compound	symmetry	case	theory	result	measured
titanium dioxide(B)	#12	(100) face, 11.7-Å-thick slab	GGA-PBEsol	specific surface energy 0.81 J/m^2	TiO2 (rutile, P42/mnm): mean surface energy = 2.2 J/m² (anhydrous surface)
CoNbTe2	#14	2D sheet, 1 monolayer	PBE+D3(BJ)	energy of cleavage 0.66 J/m^2	-
Ti2CN	#166	Ti-site Pb (next to 6 C), x_Pb = 6.25%	r²SCAN	density of states within about 0.4 eV of the Fermi energy 0.312 states/eV per atom	-
B2 AlIr	#221	neutral interstitial H atom, 32-site supercell	GGA-PBEsol	displacement d_max of the most displaced host atom 0.186 Å	-